ωB97M-V//ωB97X-D3(BJ) gives the gas-phase dissociation SiHEt2⁺ → SiEt2 + H⁺ (remark: not checked against measurements) a D(0 K) of 9.77 eV.